We ran r²SCAN on the (100) face of Cu7Ag (space group I4/mmm, No. 139) (thickness t = 7.3 Å) and found that its electronic DOS in a window of about ±0.2 eV centered on the Fermi energy is 0.314 states/eV per atom.
We ran r²SCAN on ZrRh5In4 (space group P4/mmm) and found that its electronic DOS in a window of about ±0.2 eV centered on the Fermi energy is 0.429 states/eV per atom.
We ran PBEsol on Mo2WTa (space group Immm, No. 71) and found that its electronic DOS in a window of about ±0.2 eV centered on the Fermi energy is 0.417 states/eV per atom, its ⟨vF⟩ is 7.692 10⁵ m/s, its isotropic shear modulus μ (Hill approximation) is 122.5 GPa, its E_VRH is 319.8 GPa, its Voigt-Reuss-Hill Poisson ratio ν_VRH is 0.305 and its polycrystalline longitudinal sound velocity is 5.484 km/s.
When the (11-20) face of ZnCuTe2 (space group P3m1, No. 156) (thickness t = 6.2 Å) is calculated with r²SCAN, the electronic DOS in a window of about ±0.2 eV centered on the Fermi energy is 0.738 states/eV per atom.
When the (0001) face of NiCo (space group R-3m, No. 166) (thickness t = 8.0 Å) is calculated with r²SCAN, the electronic DOS in a window of about ±0.2 eV centered on the Fermi energy is 1.042 states/eV per atom, the spin polarization ratio near the Fermi energy is -73.87 % and the highest spin magnetic moment among all atomic sites is 1.912 μB.
We ran r²SCAN on the (10-10) face of PtCo2Fe3 (space group P-3m1, No. 164) (thickness t = 3.5 Å) and found that its electronic DOS in a window of about ±0.2 eV centered on the Fermi energy is 0.541 states/eV per atom and its spin polarization ratio near the Fermi energy is -41.00 %.
We ran PBEsol on the (100) face of Mo2V6Nb (space group C2/m, No. 12) (thickness t = 9.1 Å) and found that its electronic DOS in a window of about ±0.2 eV centered on the Fermi energy is 1.187 states/eV per atom.
We ran PBEsol on the (100) surface of Hf2Mo3Ge4 (space group P21/c) (12.8 Å film) and found that its electronic DOS in a window of about ±0.2 eV centered on the Fermi energy is 0.688 states/eV per atom.
We ran r²SCAN on the (101) face of CuFe4Hf5 (space group P4/mmm, No. 123) (thickness t = 9.1 Å) and found that its electronic DOS in a window of about ±0.2 eV centered on the Fermi energy is 0.582 states/eV per atom.
We ran PBEsol on the (001) face of Nb2HfSb (space group Cmcm, No. 63) (thickness t = 5.3 Å) and found that its electronic DOS in a window of about ±0.2 eV centered on the Fermi energy is 1.070 states/eV per atom.
When the (100) face of InPtRhSc (space group I-4m2, No. 119) (thickness t = 10.7 Å) is calculated with optB88-vdW, the electronic DOS in a window of about ±0.2 eV centered on the Fermi energy is 0.438 states/eV per atom.
When the (101) surface of Zr5AgIn4 (space group P4/mmm) (9.2 Å film) is calculated with vdW-DF3-opt1, the electronic DOS in a window of about ±0.2 eV centered on the Fermi energy is 0.936 states/eV per atom.